Computed values

Calculations on RbAlCl6 (space group P1) with PBEsol (remark: doubtful) yield a harmonic mean of the directional hole effective masses of 6.045 m₀.